| Crystal | System | Method | Remark | Weakening of adsorption relative to the clean surface (positive if weaker) [eV] |
|---|---|---|---|---|
| NH2/Ru(0001) with 2.5 acac nm⁻² preadsorbed | 1.59 nm² cell, acac: acetylacetonate | rev-vdW-DF2 | this method missed its lab check on clean surfaces; the clean surface's cell may differ in width | 0.04 |